Computed values

non-crystalline Al$_{2}$O$_{3}$ with 7.2 surface OH groups per square nanometer, reaction O-H* + SiH3Me → O-SiH2Me* + H2 (SiH3Me = methylsilane), 1.11 nm² surface unit cell, gas-phase pressure of 10 Pa; transition-state theory on HSE06-D3(BJ)//r2SCAN+rVV10 (remark: r2SCAN+rVV10 missed its lab check on sticking probabilities; a higher saddle may lie on the way; includes a surface proton's move; one patch of a glass that a learned potential made; other bonds change too; the slab has a lower form); Arrhenius activation energy of the reaction from the adsorbed state (250 °C): 0.67 eV; log10 of the rate constant of the reaction from the adsorbed state in s⁻¹ (250 °C): 4.0
bare TiN(100) surface, reaction RuCp2 → C10H9Ru* + H* (by C-H scission, on the surface's metal atoms; RuCp2 = bis(cyclopentadienyl)ruthenium) at a full inhibitor layer of acetic acid (bound by AcOH → C2H3O2* + ½ H2; 5.6 per nm²), less one molecule per cell,, 1.78 nm² surface unit cell, gas-phase pressure of 10 Pa; transition-state theory on optB88-vdW//r2SCAN+rVV10 (remark: not checked against measurements; from a constrained structure, not a true saddle; with estimated vibrations); Arrhenius activation energy of the reaction from the adsorbed state (250 °C): 1.42 eV; log10 of the rate constant of the reaction from the adsorbed state in s⁻¹ (250 °C): -1.0; log10 of the reaction probability per collision (250 °C): -7.0
amorphous Si$_{3}$N$_{4}$ with 4.3 NH$_{2}$ and 4.3 NH per 100 Å² of surface, reaction [C2H3O2]* + Ru(cymene)(chd) → [C2H3O2]Ru(cymene)* + chd (Ru(cymene)(chd) = (1,3-cyclohexadiene)(p-cymene)ruthenium) at a full inhibitor layer of acetic acid (bound by AcOH + NH2* → C2H3O2* + NH3; 4.3 per nm²), 1.16 nm² surface unit cell, gas-phase pressure of 10 Pa; transition-state theory on r2SCAN+rVV10 (remark: not checked against measurements; from a constrained structure, not a true saddle; its edge-sharing tetrahedra may be unusually reactive; one patch of a glass that a learned potential made; the slab has a lower form; the true top may be higher; with estimated vibrations); Arrhenius activation energy of the reaction from the adsorbed state (250 °C): 3.49 eV; log10 of the prefactor of the reaction from the adsorbed state in s⁻¹ (250 °C): 14.2; log10 of the rate constant of the reaction from the adsorbed state in s⁻¹ (250 °C): -19.4; log10 of the reaction probability per collision (250 °C): -30.3
amorphous HfO2 with 6.7 OH per nm², reaction O-H* + Ru(EtCp)2 → O-Ru(EtCp)* + EtCpH (Ru(EtCp)2 = bis(ethylcyclopentadienyl)ruthenium) at a full inhibitor layer of butanethiol (bound by BuSH + OH* → C4H9S* + H2O; 3.3 per nm²), 1.19 nm² cell, gas at 10 Pa; transition-state theory on ωB97M-V//r2SCAN+rVV10 (remark: not checked against measurements; from a constrained structure, not a true saddle; one patch of a glass that a learned potential made; with estimated vibrations); Arrhenius activation energy of the reaction from the adsorbed state (250 °C): 1.72 eV; log10 of the rate constant of the reaction from the adsorbed state in s⁻¹ (250 °C): -4.1; log10 of the reverse rate constant in s⁻¹ (250 °C): 10.1; log10 of the reaction probability per collision (250 °C): -14.2
bare W(110), reaction SiPh(OMe)3 → C9H13O3Si* + H* (by C-H scission; SiPh(OMe)3 = trimethoxy(phenyl)silane), 1.13 nm² cell, gas at 10 Pa; transition-state theory on rev-vdW-DF2//r2SCAN+rVV10 (remark: this method missed its lab check on sticking probabilities; crowded by its periodic images; with estimated vibrations); Arrhenius activation energy of the reaction from the adsorbed state (250 °C): 0.77 eV; log10 of the rate constant of the reaction from the adsorbed state in s⁻¹ (250 °C): 5.9; log10 of the reverse rate constant in s⁻¹ (250 °C): 4.6; log10 of the reaction probability per collision (250 °C): 0.0
non-crystalline SiO$_{2}$ with 4.1 surface OH groups per square nanometer, reaction O-H* + SiMe3(NEt2) → O-SiMe3* + HNEt2 (SiMe3(NEt2) = (diethylamino)trimethylsilane), 1.45 nm² surface unit cell, gas-phase pressure of 10 Pa; transition-state theory on rev-vdW-DF2//r2SCAN+rVV10 (remark: this method missed its lab check on sticking probabilities; one patch of a glass that a learned potential made; the adsorbed and transition states count from slightly different forms of the surface; the reference surface relaxed to a lower form; the slab has a lower form); Arrhenius activation energy of the reaction from the adsorbed state (250 °C): 0.49 eV; log10 of the rate constant of the reaction from the adsorbed state in s⁻¹ (250 °C): 6.9
bare Cu(111) surface, reaction IiPr → C9H15N2* + H* (by C-H scission; IiPr = 1,3-diisopropylimidazol-2-ylidene), 1.48 nm² surface unit cell, gas-phase pressure of 10 Pa; transition-state theory on optB88-vdW//r2SCAN+rVV10 (remark: r2SCAN+rVV10 missed its lab check on sticking probabilities); Arrhenius activation energy of the reaction from the adsorbed state (250 °C): 1.41 eV; log10 of the rate constant of the reaction from the adsorbed state in s⁻¹ (250 °C): -1.0; log10 of the reverse rate constant in s⁻¹ (250 °C): 6.3; log10 of the reaction probability per collision (250 °C): -0.1
bare Ru(0001) surface, reaction Ru(dmbd)(CO)3 → C9H9O3Ru* + H* (by C-H scission; Ru(dmbd)(CO)3 = tricarbonyl(2,3-dimethylbutadiene)ruthenium) at a full inhibitor layer of acetic acid (bound by AcOH → C2H3O2* + ½ H2; 7.6 per nm²), less one molecule per cell,, 1.57 nm² surface unit cell, gas-phase pressure of 10 Pa; transition-state theory on rev-vdW-DF2//r2SCAN+rVV10 (remark: not checked against measurements; with estimated vibrations); Arrhenius activation energy of the reaction from the adsorbed state (250 °C): 2.11 eV; log10 of the rate constant of the reaction from the adsorbed state in s⁻¹ (250 °C): -8.6; log10 of the reaction probability per collision (250 °C): -24.5
bare Mo(110) surface, reaction MoCp2H2 → C10H11Mo* + H* (by C-H scission; MoCp2H2 = bis(cyclopentadienyl)dihydridomolybdenum) at a full inhibitor layer of bis(dimethylamino)dimethylsilane (bound by SiMe2(NMe2)2 → SiC6H17N2* + ½ H2; 2.0 per nm²), 1.54 nm² surface unit cell, gas-phase pressure of 10 Pa; transition-state theory on optB88-vdW//r2SCAN+rVV10 (remark: not checked against measurements; from a constrained structure, not a true saddle; the inhibitors move aside, over an unknown barrier; the top may be a constrained point on the way into the layer; with estimated vibrations); Arrhenius activation energy of the reaction from the adsorbed state (250 °C): 1.51 eV; log10 of the rate constant of the reaction from the adsorbed state in s⁻¹ (250 °C): -2.3; log10 of the reverse rate constant in s⁻¹ (250 °C): -4.5; log10 of the reaction probability per collision (250 °C): -12.3
bare Pt(111) surface, reaction Mo(MeCp)(CO)2(NO) → Mo(MeCp)(CO)(NO)* + CO* (Mo(MeCp)(CO)2(NO) = dicarbonyl(methylcyclopentadienyl)(nitrosyl)molybdenum), 1.07 nm² surface unit cell, gas-phase pressure of 10 Pa; transition-state theory on r2SCAN+rVV10 (remark: this method missed its lab check on sticking probabilities; a lower path may exist; its electronic state is in doubt; with estimated vibrations); Arrhenius activation energy of the reaction from the adsorbed state (250 °C): 0.18 eV; log10 of the prefactor of the reaction from the adsorbed state in s⁻¹ (250 °C): 13.0; log10 of the rate constant of the reaction from the adsorbed state in s⁻¹ (250 °C): 11.2; log10 of the reverse rate constant in s⁻¹ (250 °C): 0.5; log10 of the reaction probability per collision (250 °C): 0.0
non-crystalline Ta$_{2}$O$_{5}$ with 4.7 surface OH groups per square nanometer, reaction C4H9S* + H2O → BuSH + OH* at a full inhibitor layer of butanethiol (bound by BuSH + OH* → C4H9S* + H2O; 3.1 per nm²), 1.27 nm² surface unit cell, gas-phase pressure of 10 Pa; transition-state theory on ωB97M-V//r2SCAN+rVV10 (remark: r2SCAN+rVV10 missed its lab check on layers' densities and losses; one patch of a glass that a learned potential made; the slab has a lower form); Arrhenius activation energy of the reaction from the adsorbed state (250 °C): 0.60 eV; log10 of the rate constant of the reaction from the adsorbed state in s⁻¹ (250 °C): 7.2; log10 of the reverse rate constant in s⁻¹ (250 °C): 7.2; Arrhenius activation energy of desorption of the gaseous product (250 °C): 0.76 eV; log10 of the rate constant of desorption of the gaseous product in s⁻¹ (250 °C): 10.9; log10 of the reaction probability per collision (250 °C): -1.8
non-crystalline TiO$_{2}$ with 4.1 surface OH groups per square nanometer, reaction O-H* + Hf(NMe2)4 → O-Hf(NMe2)3* + HNMe2 (Hf(NMe2)4 = tetrakis(dimethylamido)hafnium) at a full inhibitor layer of aniline (bound by aniline + OH* → C6H6N* + H2O; 2.7 per nm²), 1.46 nm² surface unit cell, gas-phase pressure of 10 Pa; transition-state theory on HSE06-D3(BJ)//r2SCAN+rVV10 (remark: not checked against measurements; one patch of a glass that a learned potential made; with estimated vibrations); Arrhenius activation energy of the reaction from the adsorbed state (250 °C): 1.05 eV; log10 of the rate constant of the reaction from the adsorbed state in s⁻¹ (250 °C): 3.0; log10 of the reaction probability per collision (250 °C): -0.3